Computed values

crystal; system; theory; S (600 K, doping 1e+18 cm⁻³) [uV/K]; S (600 K, doping 1e+19 cm⁻³) [uV/K]; S (600 K, doping 1e+20 cm⁻³) [uV/K]
wurtzite BN; negative charge carriers (e⁻); r²SCAN with spin–orbit coupling; -531; -334; -152